DFT results

Task: estimate the HISS result for a Si dangling bond (backed by two Si and one Ge, a centre of the Pb family) with added O near the interface of SiO2/Si0.75Ge0.25(001) interface with the Si0.75Ge0.25 strained to Si (at a depth of 0.9 Å in the Si0.75Ge0.25 from interface 1) (remark: one site in one model; the site was built around H, so may be tight; a lower structure may be missing; the passivant also bonds to other atoms; includes a wider rearrangement of the stack; its rebonding leaves an atom further out short of a bond; not checked against measurements).
Answer: final-minus-initial energy of the passivation reaction, exchanging atoms with molecular O2, at EF = Ev + Eg/2 of Si0.75Ge0.25 -5.02 eV and passivation reaction energy (negative if exothermic) from H2O, releasing H2 (Fermi level at mid-gap of Si0.75Ge0.25) -2.26 eV